DFT results

According to HSE06 (relaxed in HSE06) + transition-state theory with r2SCAN prefactors, interstitial hydrogen in low-density amorphous InGaZnO4 (4.75 g/cm³) (168-atom sample no. 4) (remark: a learned potential made the glass; the activation energy is too high, to judge by measurements) has a lg(D / cm² s⁻¹) at 100 °C, Fermi level at E_C, with trapping at charge -1 of -19.8, a lg(D / cm² s⁻¹) at 200 °C, Fermi level at E_C, with trapping at charge -1 of -15.9, a lg(D / cm² s⁻¹) at 300 °C, Fermi level at E_C, with trapping at charge -1 of -13.4 and a lg(D / cm² s⁻¹) at 400 °C, Fermi level at E_C, with trapping at charge -1 of -11.7.